At the HSE06 level, rhombohedral VTiO3 (#161) shows a calculated band gap of 1.34 eV. According to r2SCAN, tetragonal Sn3Nb2Zr3 (#87) has a magnetic moment of 0.00 μB per atom. According to HSE06, rhombohedral RuFeNiMgO6 (#146) has a calculated smallest valence-to-conduction band separation at the same k-point of 2.36 eV. According to r²SCAN+rVV10, monoclinic PtAg4Se3 (#12) has a formation energy from the elements of -0.04 eV per atom. According to r2SCAN, the orthorhombic CuPtTa(110) surface (#44) has a vacuum work function of 4.92 eV. According to r²SCAN+rVV10, InNbRuS5 (P1) has a calculated smallest valence-to-conduction band separation at the same k-point of 0.60 eV. At the r2SCAN level, trigonal PdOsLu (#156) shows a formation energy from the elements of -0.57 eV per atom. At the r2SCAN level, La4Y4Sc7AlO24 (P1) shows a volume of 12.5 Å³/atom. According to r2SCAN, orthorhombic CoMn2Y (#63) has a maximum local moment m_max of 3.56 μB, a magnetisation μ_0M of 0.00 T, an abs((N_↑ − N_↓)/(N_↑ + N_↓)) at E_F of 0.00 % and an energy gain of the FM state over the most stable alternative spin configuration of -106 meV per magnetic atom. At the r2SCAN level, FeCoSi (P-62m) shows a maximum local moment m_max of 2.57 μB, a magnetisation μ_0M of 1.06 T, an abs((N_↑ − N_↓)/(N_↑ + N_↓)) at E_F of 48 % and an energy gain of the FM state over the most stable alternative spin configuration of 90 meV per magnetic atom. At the r2SCAN level, trigonal AlCu5O4 (#164) shows a formation energy from the elements of -1.14 eV per atom. At the r2SCAN level, HfIrBe4 (F-43m) shows a volume of 10.8 Å³/atom. At the r²SCAN+rVV10 level, monoclinic TaSbS4 (#12) shows a magnetic moment of 0.00 μB per atom. According to r²SCAN+rVV10, orthorhombic Au2GeMoO6 (#20) has a theoretical density of 8.00 g/cm³, a decomposition energy ΔE_d (compound minus competing phases) of 127 meV atom⁻¹, a cohesive energy per atom of 4.79 eV per atom and a DOS at E_F of 0.05 per eV per atom. At the r2SCAN level, monoclinic RuTi2O (#11) shows a maximum local moment m_max of 0.31 μB, a magnetisation μ_0M of 0.00 T and an abs((N_↑ − N_↓)/(N_↑ + N_↓)) at E_F of 0.00 %. According to r2SCAN, delafossite RhAgO2 (#166) has a theoretical density of 7.91 g/cm³ and a cohesive energy per atom of 4.22 eV per atom. At the r²SCAN+rVV10 level, hexagonal Pt2VSb3 (#194) shows a theoretical density of 10.80 g/cm³, a decomposition energy ΔE_d (compound minus competing phases) of 162 meV atom⁻¹, a cohesive energy per atom of 4.63 eV per atom and a DOS at E_F of 0.44 per eV per atom. According to r2SCAN, orthorhombic Ga6PdFe5 (#71) has a calculated band gap of 0.00 eV. According to r²SCAN+rVV10, orthorhombic PtTi3P2 (#25) has a volume of 14.3 Å³/atom. According to r2SCAN, the (110) surface of LiCd2InTe4 (Pmn21) has an ionization potential of 5.70 eV. At the r2SCAN level, orthorhombic MoLu2O5 (#63) shows a theoretical density of 8.63 g/cm³, a decomposition energy ΔE_d (compound minus competing phases) of 210 meV atom⁻¹, a cohesive energy per atom of 6.58 eV per atom and a DOS at E_F of 0.35 per eV per atom. At the r2SCAN level, Ru3O4 (P-1) shows a volume of 10.9 Å³/atom. According to PBEsol, tetragonal Ru6VTi2Ge3 (#139) has a theoretical density of 9.99 g/cm³, a decomposition energy ΔE_d (compound minus competing phases) of -1 meV atom⁻¹ and a DOS at E_F of 0.23 per eV per atom. According to r²SCAN+rVV10, hexagonal CoTe (#194) has a magnetic moment of 0.00 μB per atom. At the r2SCAN level, tetragonal Be3NiO (#115) shows a volume of 7.9 Å³/atom. At the r2SCAN level, the monoclinic CuNiSc2(001) surface (#11) (ISPIN = 1) shows a surface energy σ of 1.53 J m⁻². According to r2SCAN, tetragonal Fe2Nd2O3Se2 (#139) has a formation energy from the elements of -2.21 eV per atom. At the r2SCAN level, cubic BeB2 (#216) shows a magnetic moment of 0.00 μB per atom. At the r2SCAN level, the (21-30) surface of HfZrO2 (P-6) shows a surface energy σ of 2.04 J m⁻². At the r²SCAN+rVV10 level, monoclinic WRuO4N (#12) shows a formation energy from the elements of -1.52 eV per atom. According to r²SCAN+rVV10, orthorhombic SnHfCuO5 (#19) has a theoretical density of 7.89 g/cm³, a decomposition energy ΔE_d (compound minus competing phases) of 135 meV atom⁻¹ and a cohesive energy per atom of 5.81 eV per atom. At the r²SCAN+rVV10 level, monoclinic GaZnSi2P4 (#5) shows a decomposition energy ΔE_d (compound minus competing phases) of 30 meV atom⁻¹ and a cohesive energy per atom of 3.91 eV per atom.